formula; case; functional; remark; lattice strain parallel to c on releasing the cell constraint [%]; in-plane lattice strain (⊥ c) on relaxing the cell [%]; fractional lattice constant change divided by dopant number density [Å^3]; calculated bandgap shift caused solely by the dopants' lattice strain [eV]
Zn₂SnO₄ (P₄₁₂₂) doped to 1.5×10²¹ cm⁻³ with Hf on the Zn sublattice (6.25% of sites); periodic array of neutral dopants, site beside 6 O, at the undoped r2SCAN lattice, site symmetry 2; r2SCAN; "not checked against measurements; another form is close in energy, and other methods may prefer it"; 0.941; 0.838; 5.65; -0.111
P-4m2 Si₃Ge with 3.8×10²⁰ Tl atoms/cm³ occupying 1.04% of the Si positions; ordered alloy, periodic array of neutral dopants, site beside 2 Si and 2 Ge, at the undoped r2SCAN lattice, site symmetry mm2; r2SCAN; "not checked against measurements; another form is close in energy, and other methods may prefer it"; 0.197; 0.149; 4.38; 0.009